Calculated properties

Formula & Space group & Case & Theory & Remark & Result \\
\hline
LaIr$_{4}$B$_{4}$(0 0 1) slab & P4$_{2}$/n & 7.9 Å film & r2SCAN & - & γ$_{surf}$ 2.10 J/m2 \\
YMn2GeSi(100) & No. 107 & 3.9 Å thick film & PBEsol & - & computed band gap 0.00 eV \\
Ca2Al2O5 & Ima2 & Na substituting for Ca, 1 in 8 & AM05 & doubtful: the moment doesn't fit the electron count, so bands are partly filled on this k-mesh & net magnetic moment of the simulation cell (spin only) 0.778 Bohr magnetons; largest on-site spin moment 0.113 Bohr magnetons \\
Ca$_{4}$AgCuN$_{2}$(0 1 0) slab & Amm2 & 5.3 Å film & HSE06 & - & computed band gap 0.00 eV \\